rutile GeO2 in P4_2/mnm, substitutional aluminum impurity at the germanium site (Al_Ge), -1 charge state, excluding phonon scattering by free carriers, isotropic average | PBEsol (partly with r2SCAN force constants) + T-matrix and Boltzmann transport (remark: the same calculation in r2SCAN missed its lab check on dopants that give free carriers; the defect's scattering is probably a little low) | defect concentration nd that lowers κL by 10% at 300 K: 1.5e+20 cm^-3
an isolated pair of neutral Ru and Sb atoms, lowest electronic state found, the interaction energy over the bare nuclei's repulsion | scalar-relativistic r2SCAN (remark: not checked against measurements) | ratio of the interatomic potential to the unscreened nuclear Coulomb repulsion at 0.8 Å: 0.0154 | ratio of the interatomic potential to the unscreened nuclear Coulomb repulsion at 0.9 Å: 0.0109 | ratio of the interatomic potential to the unscreened nuclear Coulomb repulsion at 1 Å: 0.00782 | ratio of the interatomic potential to the unscreened nuclear Coulomb repulsion at 1.1 Å: 0.00562 | ratio of the interatomic potential to the unscreened nuclear Coulomb repulsion at 1.2 Å: 0.00402 | ratio of the interatomic potential to the unscreened nuclear Coulomb repulsion at 1.3 Å: 0.00283
cleavage of the Si-N bond in Si(NH2)2(OH)-NH2 (a Si3N4 model cluster) by aqueous F⁻, associative pathway, 3 additional explicit waters, etchant concentration 1 mol/L | LC-ωPBE-D3(BJ)/SMD//B3LYP-D4 (remark: this method missed its lab check) | Gibbs free energy of the reactant complex relative to the separated reactants at 25 °C: 20.0 kJ mol⁻¹ | Gibbs free energy of the first transition state (Si-F bond formation) relative to the separated reactants at 25 °C: 65.0 kJ mol⁻¹ | Gibbs energy change from the separated reactants to the first intermediate (adduct) at 25 °C: 50.0 kJ mol⁻¹ | ΔG of TS2 vs. separated reactants (H transfer, 25 °C): 53.3 kJ mol⁻¹ | relative Gibbs energy of the adduct INT2 (25 °C, separated reactants as zero): 40.0 kJ mol⁻¹ | ΔG(TS3, Si–N cleavage + H transfer) vs. separated reactants at 25 °C: 48.2 kJ mol⁻¹
OH-terminated amorphous InGaZnO4 (6.9 OH nm⁻²), reaction O-H* + Hf(NMe2)4 → O-Hf(NMe2)3* + HNMe2 (Hf(NMe2)4 = tetrakis(dimethylamido)hafnium) at a full inhibitor layer of aniline (bound by aniline + OH* → C6H6N* + H2O; 4.3 per nm²), less one molecule per cell,, A = 1.16 nm² per cell | r2SCAN+rVV10 (remark: not checked against measurements; one patch of a glass that a learned potential made; the slab has a lower form) | ETS − E(separated reactants): 0.02 eV | activation barrier from the adsorbed state: 0.93 eV | TS energy on the inhibited surface relative to that on the uninhibited surface, each at its best site: 2.00 eV | final-state energy with products adsorbed, relative to reactants at infinite separation: -0.68 eV | ΔEr for non-interacting reactants going to non-interacting products: -0.71 eV
Ru thermal ALD on Ru(0001) with RuH2(PF3)4 as the precursor and O2 as the co-reactant, doses: 10 Pa for 2 s then 100 Pa for 10 s, with 5 s purges | a mean-field microkinetic model on r2SCAN+rVV10//rev-vdW-DF2 (worse than guessing on published processes) (remark: this model missed its lab check; no growth of Ru, with solid RuO2 favoured; that may be false, as this functional puts deposition too far uphill; the precursor alone deposits more if its residues can form a compound) | net areal density of Ru atoms added per cycle at 400 °C: 0.029 atoms/nm²
AlN(10-10), with one OH on each top Al and one H on each top N, after adsorbing 1.1 HF per nm², surface area of 0.93 nm² per cell | r2SCAN+rVV10 (remark: a rebuilt layer, which a real surface needn't reach; the starting surface has a lower form) | initial mean Bader charge on lifted surface N with 1 bonds to added H: -2.09 e | mean net Bader charge after modification, lifted surface N atoms bonded to 1 added H atoms: -1.13 e
corundum (Al2O3), pair made of an aluminum monovacancy and a substitutional carbon impurity at the aluminum site (V_Al–C_Al), charge +3, spin 5/2, about C1 symmetry, nucleus: Al with 6 O at 1.83 to 2.00 Å, 1.98 Å from the atom with the most spin | HSE06 hybrid DFT (remark: the isotropic part lacks core polarization) | ²⁷Al principal hyperfine constant Aii (smallest in magnitude): -7.66 MHz | principal ²⁷Al hyperfine coupling of second-largest magnitude: -7.87 MHz | largest-magnitude principal component of A(²⁷Al): -7.96 MHz
the gas-phase reaction [Y(nPr)3]2 → 2 Y(nPr)3 | a collision-limit estimate on PBE0-D3(BJ) (remark: not checked against measurements) | upper-limit estimate of log10(k∞ / s⁻¹) at T = 200 °C: -3.2 | upper-limit estimate of log10(k∞ / s⁻¹) at T = 300 °C: 0.8 | upper-limit estimate of log10(k∞ / s⁻¹) at T = 400 °C: 3.5
gas-phase ion-pair dissociation e⁻ + Re(O)H → ReO⁺ + H⁻ + e⁻ | B2GP-PLYP-D3(BJ)//ωB97X-D3(BJ) (remark: not checked against measurements; a ground state's spin is unsure) | minimum energy thermochemically required for the reaction at 0 K: 11.51 eV
β-Ga2O3, pair made of an oxygen interstitial and a substitutional germanium impurity at the gallium site (O_i–Ge_Ga), minimum-energy configuration at every charge state | DD-r2SCAN (remark: the pair may not be bound; its two charges lie on unlike sites or axes; not checked against measurements) | E(2+/1+) - E_VBM: 1.87 eV | pressure dependence of the (+2/+1) level above EV, d(ET − EV)/dP: -11 meV/GPa | pressure coefficient of EC − ε(+2/+1): 56 meV/GPa
a-In–Ga–Zn–O with cation ratio In:Ga:Zn = 1:4:1, O atom (bonded to 1 In and 2 Ga at 1.85 to 2.08 Å) (the higher in coupling of 2 such), defect-free, melt-quenched sample 2 | LAK on r2SCAN geometries (remark: such values missed their lab check; a learned potential made the glass) | C_Q (e²qQ/h) of ¹⁷O: 6.35 MHz
gas-phase ion-pair formation e⁻ + Nb(NtBu)Cl → Nb(NtBu)⁺ + Cl⁻ + e⁻ | r2SCAN-D4//ωB97X-D3(BJ) (remark: not checked against measurements) | minimum energy thermochemically required for the reaction at 0 K: 7.63 eV
N at the coincidence interface of Mo(110) with N-terminated TiN(111), areal solute density 1/0.98 nm⁻², commensurate 14:13 surface cells, θ = 0.8°, ε(TiN) = 0.2%, -2.7% | r2SCAN meta-GGA (remark: this method missed its lab check; an idealized interface, with no sites tried inside the TiN; the fracture surfaces are metastable) | Rice-Wang change in work of separation per solute atom, solute on the Mo fracture surface (negative if embrittling): -1.00 eV | segregation-induced change in ideal work of fracture per unit area, solute ending up on the Mo fracture surface: -0.16 J/m2
production of OH⁻ plus SiF3 by dissociative attachment of a free electron to vapor-phase SiF3(OH) | B2GP-PLYP-D3(BJ)//ωB97X-D3(BJ) (remark: not checked against measurements) | minimum energy thermochemically required for the reaction at 0 K: 4.15 eV
CCN adsorbed on Ir(111) | rev-vdW-DF2 (remark: this method missed its lab check) | ΔE_form with CH4, NH3 and H2 gases as the energy reference: 3.62 eV
AlMe3 adsorbed on α-cristobalite SiO2(101) with 4.9 Si-CH3 per nm², molecularly adsorbed at 0.61 per nm² | r2SCAN+rVV10 | adsorbate charge state from Bader charge analysis (net charge, electron gain negative): 0.01 e | adsorbate-induced shift of the vacuum level: 0.17 eV
dissociation of OsOCl4 into OsOCl3 and Cl in the gas phase | ωB97M-V//ωB97X-D3(BJ) (remark: not checked against measurements) | bond dissociation energy (BDE) at 0 K: 2.23 eV
free-standing (001) slab of polar orthorhombic (Pca21) ZrO2 with 6 cation layers, polar axis ∥ c, 1×2 cell (53 Å²), OH⁻ adsorption on the (+) face and H⁺ adsorption on the (−) face, 1 each per cell | HSE06 on r2SCAN+rVV10 geometries (remark: this method missed its lab check; sensitive to the arrangement of H; the k-mesh can miss a band edge) | IP (bulk VBM, P⁺ surface): 9.05 eV | depth of the bulk valence band maximum below the vacuum level of the negative polar face: 7.75 eV
OH-terminated amorphous HfO2 (6.7 OH nm⁻²), reaction MoO2Cl2 → MoO2Cl* + Cl* at a full inhibitor layer of (dimethylamino)trimethylsilane (bound by SiMe3(NMe2) + H* → SiC3H9* + C2H7N; 2.5 per nm²), less one molecule per cell,, 1.19 nm² surface unit cell, gas-phase pressure of 10 Pa | transition-state theory on optB88-vdW//r2SCAN+rVV10 (remark: not checked against measurements; from a constrained structure, not a true saddle; one patch of a glass that a learned potential made; the product can fall back, so it assumes a further step that takes 1 s; with estimated vibrations) | log10 of the site-normalized net reaction rate in s⁻¹ at 250 °C, with competing channels neglected: 1.1 | log10 of the site-normalized net reaction rate in s⁻¹ at 400 °C, with competing channels neglected: -2.1 | log10 of the site-normalized net reaction rate in s⁻¹ at 550 °C, with competing channels neglected: -4.2
bare Mo(110), surface Mo atom (bonded to 10 Mo, and to B and Cl of the adsorbate; 0.1 Å above the adsorbate-free surface's top heavy atom; one of 2 alike) beside reacted BCl3 (split into BCl (on Mo) and 2 × Cl (on Mo)), coverage 0.89 per nm² | RPBE ΔSCF on r2SCAN+rVV10 geometries (remark: its lab check passed, but had no case like this; other products may be lower) | molybdenum 3d5/2 electron binding energy below the Fermi level after calibration against a single experimental peak: 227.72 eV | ΔBE(Mo 3d5/2) vs. the substrate peak: -0.17 eV
a free-standing (101) film of 6 cation layers cut from tetragonal (P42/nmc) HfO2, indexed on a 3.6 × 3.6 × 5.2 Å cell, bare, doped with 1 Ca for Hf and 1 O vacancy per 45 Å² cell, dopants in the outermost cation layer | r2SCAN+rVV10 (remark: not checked against measurements; includes the doped film's leaving its phase; the k-mesh can miss a band edge) | ionisation energy I for the face near the dopant sites: 6.61 eV | ionisation potential of the surface furthest from the dopants: 4.99 eV | electron affinity χ on the dopant side: 3.79 eV | surface electron affinity on the side of the slab furthest from the dopant atoms: 2.17 eV | calculated E_gap (counting any surface states): 2.82 eV
initially bare In2O3(111) slab in the bixbyite structure with 1.7 O/nm² removed and 2 Cl added in place of each, reaction O(surface) + 2 HCl(g) → 2 Cl(surface) + H2O(g), surface area of 1.78 nm² per cell | r2SCAN+rVV10 (remark: not checked against measurements) | mean reaction energy between zero coverage and this coverage: -3.10 eV | incremental reaction energy, averaged from 0.6 per nm² up to this coverage: -3.03 eV
aqueous-phase [Si(C9H6NO)(OH)3], trigonal bipyramidal, singlet, ligand bound by 1 phenolic O and 1 ring N; ligand, in any protonation state: 8-hydroxyquinolinate | B3LYP-D4/C-PCM with no outer waters | bond length from Si to the ligand's phenolic O: 1.728 Å | length of the bond between Si and the ring N of the ligand: 2.021 Å | minimum Si–OH bond distance: 1.666 Å | maximum Si–OH bond distance: 1.706 Å
the reaction (Cp)* → CHCHCHCHCH* on Co(0001) | optB88-vdW//rev-vdW-DF2 (remark: not checked against measurements) | surface reaction energy ΔE, each adsorbate in its own cell: 0.36 eV